Computed values

According to PBEsol, Mg4ZnCdO6 in Pm, No. 6 has a density of 5.082 g/cm³, a mean distance to the nearest neighbour of 2.119 Å, a lattice constant a of 5.302 Å, a lattice constant b of 3.048 Å, a lattice constant c of 7.501 Å and a β of the conventional cell of 90.05 °.
According to HSE06, the (101) surface of K2SCl4Br2 in I4/m (11.3 Å film) has a theoretical smallest direct gap of 2.804 eV.
At the HSE06 level, a PbCdOCl2(001) slab in P21/c, No. 14 (8.9 Å thick film) shows a theoretical smallest direct gap of 3.685 eV.
According to HSE06, a slab cut parallel to the (110) plane of Nb5Pd4As4 (thickness ≈ 7 Å, Au substituted for the outermost Pd) has a work function of 4.64 eV.
At the r2SCAN level, a neutral Tl-on-Y antisite in YScTl2Te4 in P2/m (32-atom cell, from the pure elements) shows a defect formation energy of 4.56 eV.
According to PBEsol, Zr2In in C2/m, No. 12 has a volume of 21.9 Å³/atom.
According to PBEsol+DMFT, a gamma-MnO2(001) slab in C2/m, No. 12 (6.0 Å thick film) (remark: not the ground state) has a largest lasting moment of a d shell in the paramagnet of 2.910 μB and a largest instantaneous moment of a d shell of 3.111 μB.
According to LDA, a neutral cobalt-on-yttrium antisite in Y2Co2Zn in P4/mbm, No. 127 (cell size N_atoms = 30) has a density of states within about 0.4 eV of the Fermi level of 1.081 states/eV per atom, a spin polarisation near the Fermi level of -20.46 %, a net spin moment of the cell of 5.724 μB and a largest spin moment on one atom of 1.658 μB.
According to LDA, a 2D form of MoO2Cl2 in Cc, No. 9 (1-layer-thick film) has a mean electron mass of 0.97 m_e.
According to SG4, a niobium atom occupying a titanium lattice site in B19 TiPd (1/16 substitution) has a density of states within about 0.4 eV of the Fermi level of 1.164 states/eV per atom.
At the LDA level, In4AlP3As2 in Imm2 shows a theoretical widest gap near the Fermi level of 0.351 eV and a theoretical gap between filled and empty levels of 0.351 eV.
According to PBEsol, a MoAl4(101) slab in I4/m, No. 87 (12.4 Å thick film) has a density of states within about 0.2 eV of the Fermi level of 0.543 states/eV per atom.
According to HSE06+D3(BJ), a 2D form of TiSn2TaS8 in P2/m, No. 10 (3-layer stack) has a density of states within about 0.2 eV of the Fermi level of 0.124 states/eV per atom.
According to HSE12, a Ta2RuN3(10-10) slab in P-62m, No. 189 (8.9 Å thick film) has a theoretical band gap of 0.00 eV.
According to r2SCAN, the (11-20) surface of SrLa2P in R3m (4.1 Å film) has a mean distance to the nearest neighbour of 3.126 Å, a distance between the film's outermost nuclei of 2.263 Å and a shortest distance between two atoms of 2.799 Å.
At the r2SCAN level, the (001) surface of SrPdP in P213 (9.5 Å film) shows a density of states within about 0.2 eV of the Fermi level of 0.420 states/eV per atom.
At the r2SCAN level, O substituting for N in Hf4MoC3N2 in R-3m (1 in 6) shows a density of states within about 0.4 eV of the Fermi level of 0.250 states/eV per atom.
At the r2SCAN level, a niobium atom occupying a titanium lattice site (site 2 of 2) in Ti4GaC2As in P-6m2, No. 187 (1/16 substitution) shows a substitution energy of 0.27 eV.
At the r2SCAN level, a niobium atom occupying a hafnium lattice site (site 1 of 2) in Hf2WTiO8 in Pm, No. 6 (1/4 substitution) shows a density of states within about 0.4 eV of the Fermi level of 0.269 states/eV per atom, a spin polarisation near the Fermi level of 61.25 % and a largest spin moment on one atom of 1.015 μB.
According to r²SCAN+SOC, a tin atom occupying an indium lattice site (9-fold site) in La3NiIn5 in P31m, No. 157 (1/15 substitution) (remark: doubtful: it includes the strain energy of another functional's geometry) has a substitution energy of -0.39 eV.
According to r2SCAN, Ta5Mo4Fe in P4/mmm, No. 123 has a density of states within about 0.4 eV of the Fermi level of 0.675 states/eV per atom, a spin polarisation near the Fermi level of 5.97 % and a largest spin moment on one atom of 1.776 μB.
According to LDA+U, ScCuOS in P4/nmm, No. 129 has a theoretical smallest direct gap of 1.886 eV.
According to PBEsol, a neutral vacant selenium site (next to 1 Cr, 2 Ti and 1 V) in CrTiVSe4 in P1, No. 1 (cell size N_atoms = 35) (remark: doubtful: it relaxed to a cell whose proportions differ from the given one's by over 8%) has a density of states within about 0.4 eV of the Fermi level of 0.667 states/eV per atom, a spin polarisation near the Fermi level of 4.53 %, a net spin moment of the cell of 17.94 μB and a largest spin moment on one atom of 2.800 μB.
At the PBEsol level, a Ba2CaUO6(010) slab in P21/c, No. 14 (6.1 Å thick film) shows a surface energy of 1.07 J/m2.
At the r2SCAN level, Mn2IrSi in F-43m, No. 216 (remark: doubtful) shows a volume of 13.5 Å³/atom.
According to GW (G0W0@r²SCAN), Sb2OS2 in Cmc21, No. 36 has a theoretical band gap of 1.05 eV.
According to r²SCAN+SOC, a Tl4InBr5(110) slab in I4/m, No. 87 (14.6 Å thick film) (remark: doubtful: it includes the strain energy of another functional's geometry) has a surface energy of 0.12 J/m2.
At the MS0 level, a silver atom occupying a zinc lattice site (site 2 of 5) in Ca2NiZn7 in C222, No. 21 (1/21 substitution) (remark: doubtful) shows a density of states within about 0.4 eV of the Fermi level of 0.445 states/eV per atom.
At the r2SCAN level, a neutral vacant oxygen site (3-fold site) in TiCu3O4 in P2/m, No. 10 (cell size N_atoms = 32) shows a mean outward shift of the defect site's first shell of neighbours of 0.078 Å and a largest shift of a host atom of 0.609 Å.
According to r2SCAN, TiPdP in Pnma has a density of states within about 0.4 eV of the Fermi level of 0.687 states/eV per atom.
At the PBEsol level, Ta2Nb2MoP5 in P-6m2, No. 187 shows a density of states within about 0.4 eV of the Fermi level of 0.302 states/eV per atom.
At the HSE06 level, a CdSbSe2I(100) slab in C2/m, No. 12 (13.5 Å thick film) shows an electron affinity of 4.55 eV.